Computed values

When one impact of a neutral 50 eV Ar atom on Si(100)-(2×1) surface with all dimers doubly occupied by F (one per dimer atom) (incident along the normal, on a line that passes 1.31 Å from Si 2.5 Å below the top and 0.63 Å from Si 3.9 Å below the top, slab at 0 K) is calculated with PBEsol on r2SCAN geometries (remark: not checked against measurements; one trajectory, not a mean), the lasting energy change (of the relaxed slab holding the Ar and whatever left it, at rest, over the untouched slab and the free projectile) is 5.05 eV.